PBE+D3(BJ) predicts that MoSSe [No. 187] has a mean electron mass of 0.65 m_e.

PET-OMat-S (machine-learned potential) predicts that cubic CsSnBr3 [Pm-3m] has a longitudinal speed of sound in a polycrystal of 2.766 km/s, a transverse speed of sound in a polycrystal of 1.454 km/s and an elastic Debye temperature of 140.2 K.

GGA-PBEsol predicts that HfVO<sub>4</sub> [No. 65] has an energy of formation of -2.95 eV/atom.

r²SCAN gives VSnTe4 [P2/m] (remark: not the ground state) a net moment of 0.23 μB/atom.